First-principles data

Pd grown on Rh(100) at 418 K with a deposition rate of 0.02 ML/s by PBE hop and exchange barriers with kinetic Monte Carlo => atoms swapped into the seed 0.0 %